{"compound": "amorphous HfO2 with 6.7 OH per nm²", "system": "reaction MoOCl4 → MoOCl3* + Cl*, 1.19 nm² cell, gas at 10 Pa", "method": "transition-state theory on optB88-vdW//r2SCAN+rVV10", "remark": "r2SCAN+rVV10 missed its lab check on sticking probabilities; a lower path may exist; a proton moves first, over the path's highest saddle; includes a rearrangement of the surface; one patch of a glass that a learned potential made; other bonds change too", "Arrhenius activation energy of the reaction from the adsorbed state at 250 °C [eV]": 0.39, "log10 of the rate constant from the adsorbed state in s⁻¹ at 250 °C": 8.4}
{"compound": "bare TiN(100) surface", "system": "reaction [C8H17S]* + MoO2Cl2 → Cl* + [C8H17S]MoO2Cl* at a full inhibitor layer of 1-octanethiol (bound by OctSH → C8H17S* + ½ H2; 5.6 per nm²), less one molecule per cell,, 1.78 nm² supercell, gas pressure 10 Pa", "method": "transition-state theory on r2SCAN+rVV10", "remark": "not checked against measurements; from a constrained structure, not a true saddle; the reference layer relaxed to a lower form; the top may be a constrained point on the way into the layer; the top of the way in, as none of the reaction's own was located; with estimated vibrations", "Arrhenius activation energy of the reaction from the adsorbed state at 400 °C [eV]": 0.43, "base-10 logarithm of the Arrhenius A factor for reaction from the adsorbed precursor state in s⁻¹ at 400 °C": 12.2, "log10 of the rate constant from the adsorbed state in s⁻¹ at 400 °C": 8.9, "log10 of the reactive uptake coefficient at 400 °C": -5.3}
{"compound": "alpha-cristobalite SiO₂(101) with 4.9 surface Si-H sites/nm²", "system": "reaction Si-H* + HfCp(NMe2)3 → Si-NMe2* + HfH(C5H5)(NMe2)2 (HfCp(NMe2)3 = (cyclopentadienyl)tris(dimethylamido)hafnium), 1.63 nm² supercell, gas pressure 10 Pa", "method": "transition-state theory on optB88-vdW//r2SCAN+rVV10", "remark": "r2SCAN+rVV10 missed its lab check on sticking probabilities", "Arrhenius activation energy of the reaction from the adsorbed state at 250 °C [eV]": 0.85, "log10 of the rate constant from the adsorbed state in s⁻¹ at 250 °C": 2.4, "log kb (base 10, backward reaction, s⁻¹) at 250 °C": 11.1, "log10 of the reactive uptake coefficient at 250 °C": -9.5}
{"compound": "clean tungsten (110) surface", "system": "reaction LaCp3 → C15H14La* + H* (by C-H scission; LaCp3 = tris(cyclopentadienyl)lanthanum) at a full inhibitor layer of (dimethylamino)trimethylsilane (bound by SiMe3(NMe2) → SiC5H14N* + ½ H2; 2.0 per nm²), less one molecule per cell,, 1.48 nm² supercell, gas pressure 10 Pa", "method": "transition-state theory on optB88-vdW//r2SCAN+rVV10", "remark": "not checked against measurements; a higher saddle may lie on the way; an unconfirmed saddle; with estimated vibrations", "Arrhenius activation energy of the reaction from the adsorbed state at 250 °C [eV]": 0.54, "log10 of the rate constant from the adsorbed state in s⁻¹ at 250 °C": 7.9, "log kb (base 10, backward reaction, s⁻¹) at 250 °C": 2.5, "log10 of the reactive uptake coefficient at 250 °C": 0.0}
{"compound": "clean ruthenium (101̄0) surface", "system": "reaction Ru(EtCp)2 → C14H17Ru* + H* (by C-H scission; Ru(EtCp)2 = bis(ethylcyclopentadienyl)ruthenium), 0.92 nm² supercell, gas pressure 10 Pa", "method": "transition-state theory on r2SCAN+rVV10", "remark": "this method missed its lab check on sticking probabilities; crowded by its periodic images; its electronic state is in doubt; r2SCAN+rVV10's magnetism here may be an artefact; the adsorbed molecule has a nearly broken bond", "Arrhenius activation energy of the reaction from the adsorbed state at 250 °C [eV]": 0.24, "base-10 logarithm of the Arrhenius A factor for reaction from the adsorbed precursor state in s⁻¹ at 250 °C": 13.2, "log10 of the rate constant from the adsorbed state in s⁻¹ at 250 °C": 10.9}
{"compound": "clean copper (111) surface", "system": "reaction [C2H3O2]* + HfCp2Me2 → Me* + [C2H3O2]Hf(C5H5)2Me* (HfCp2Me2 = bis(cyclopentadienyl)dimethylhafnium) at a full inhibitor layer of acetic acid (bound by AcOH → C2H3O2* + ½ H2; 6.7 per nm²), 1.48 nm² supercell, gas pressure 10 Pa", "method": "transition-state theory on rev-vdW-DF2//r2SCAN+rVV10", "remark": "not checked against measurements; with estimated vibrations", "Arrhenius activation energy of the reaction from the adsorbed state at 250 °C [eV]": 1.95, "log10 of the rate constant from the adsorbed state in s⁻¹ at 250 °C": -6.8, "log10 of the reactive uptake coefficient at 250 °C": -22.0}
{"compound": "β-Si3N4(0001) with 6.0 OH and 6.0 NH per nm², carrying the product of O-H* + Ru(cymene)(chd) → O-Ru(cymene)(chd·H)*", "system": "reaction Ru(cymene)(chd·H)* + H2 → RuH(cymene)* + chd·H2, 1.50 nm² cell, gas at 10 Pa", "method": "transition-state theory on HSE06-D3(BJ)//r2SCAN+rVV10", "remark": "not checked against measurements; a lower path may exist; the saddle may be that of another motion; the slab has a lower form", "Arrhenius activation energy of the reaction from the adsorbed state at 250 °C [eV]": 0.55, "log10 of the rate constant from the adsorbed state in s⁻¹ at 250 °C": 7.9, "log kb (base 10, backward reaction, s⁻¹) at 250 °C": 4.6, "log10 of the reactive uptake coefficient at 250 °C": -5.1}
{"compound": "amorphous Al₂O₃ with 7.2 OH per 100 Å² of surface", "system": "reaction O-[C3H9Si]* + WF6 → O-WF5* + [C3H9Si]F at a full inhibitor layer of (dimethylamino)trimethylsilane (bound by SiMe3(NMe2) + H* → SiC3H9* + C2H7N; 2.7 per nm²), 1.11 nm² supercell, gas pressure 10 Pa", "method": "transition-state theory on HSE06-D3(BJ)//r2SCAN+rVV10", "remark": "not checked against measurements; one patch of a glass that a learned potential made; the slab has a lower form; with estimated vibrations", "Arrhenius activation energy of the reaction from the adsorbed state at 400 °C [eV]": 1.11, "log10 of the rate constant from the adsorbed state in s⁻¹ at 400 °C": 2.1, "log kb (base 10, backward reaction, s⁻¹) at 400 °C": -6.0, "log10 of the reactive uptake coefficient at 400 °C": -11.0}